Simulation summary

Ge₃Si₂C(010) surface in Cm, monoclinic, 7.2 Å thick film by r²SCAN => ionisation energy 4.98 eV
MgSiSb₂(010) surface in Pna2₁, orthorhombic, 13.5 Å thick film by HSE06@PBE => ionisation energy 5.20 eV
SnSi₂CGe₂(010) surface in Cm, monoclinic, 3.7 Å thick film by PBE => ionisation energy 4.80 eV
MnNa₂Cl₄(010) surface in Pbam, orthorhombic, 6.0 Å thick film by PBE => ionisation energy 5.41 eV